Computed values

$\mathrm{Co_{Al}}$ in corundum (Al$_{2}$O$_{3}$) (charge -2, spin 1, about C3 symmetry, nucleus: Al with 6 O at 1.80 to 2.08 Å, 2.72 Å from the atom with the most spin, mean of 3 alike) was studied in HSE (remark: the isotropic part lacks core polarization), where its ²⁷Al principal hyperfine constant A$_{ii}$ (smallest in magnitude) equals 0.89 MHz, its principal ²⁷Al hyperfine coupling of second-largest magnitude equals -1.85 MHz and its principal ²⁷Al hyperfine coupling of largest magnitude equals -1.90 MHz.